First-principles data

bare Cu(111), C atom (in CO; bonded to O, and to 3 Cu of the surface) of reacted COS (split into CO (on Cu) and S (on Cu)), coverage 1.14 per nm² by r²SCAN ΔSCF on r²SCAN+rVV10 geometries (remark: not checked against measurements; other products may be lower) => binding-energy shift ΔEb of the C 1s photoemission peak after adding the work function of the surface without adsorbates, taking C attached to O and S in gas-phase COS as zero -4.88 eV, initial-state part of the C 1s shift (relative to C bonded to O and S in gaseous COS, after adding the adsorbate-free surface's work function) -0.49 eV, final-state (screening) part of the C 1s shift (relative to C bonded to O and S in gaseous COS, after adding the adsorbate-free surface's work function) -4.39 eV
SiO2 on the polar faces of 4H-SiC (model 4), C atom (bonded to 3 Si at 1.79 to 1.80 Å; 2.0 Å from the defect's centre; 3.1 Å into the 4H-SiC from the interface at the C face (000-1) of 4H-SiC) at a Si vacancy (charge -2; spin moment 2 μB; 3.9 Å into the 4H-SiC from the interface at the C face (000-1) of 4H-SiC) in a stack by r²SCAN ΔSCF on HSE06 geometries (remark: atoms' shifts narrowly missed their lab check; one small model of the interface; the mean of any spin-split line) => C 1s core-level shift (CLS) referenced to the average binding energy inside the 4H-SiC with the defect absent -2.43 eV
clean NiAl(110) slab, C atom (bonded to O and Co, and to Ni of the surface; one of 2 alike) of intact adsorbed CoCp(CO)2, coverage 1.08 per nm² by r²SCAN ΔSCF on r²SCAN+rVV10 geometries (remark: not checked against measurements) => C 1s core-level shift relative to C bonded to O and Co in gas-phase CoCp(CO)2, after adding the work function of the adsorbate-free surface -2.29 eV, initial-state part of the C 1s shift (relative to C bonded to O and Co in gaseous CoCp(CO)2, after adding the adsorbate-free surface's work function) 0.78 eV, final-state (screening) part of the C 1s shift (relative to C bonded to O and Co in gaseous CoCp(CO)2, after adding the adsorbate-free surface's work function) -3.07 eV
Mo(110) slab with a p(2×1) array of O adatoms in threefold-coordinated hollows (½ monolayer), C atom (in C6H18HfN3; bonded to 3 H and N; one of 6 alike) of reacted Hf(NMe2)4 (split into C6H18HfN3 (on Mo and O) and C2H6N (on Mo)), coverage 0.89 per nm² by PBEsol ΔSCF on r²SCAN+rVV10 geometries (remark: not checked against measurements; other products may be lower) => C 1s core-level shift (CLS) referenced to C with 3 H and one N as neighbors in the free Hf(NMe2)4 molecule, with the adsorbate-free substrate's work function added -0.60 eV